[DFT-r2SCAN] LiCa3Cu2As3 (Amm2): magnetization M = 0.00 Bohr magnetons per atom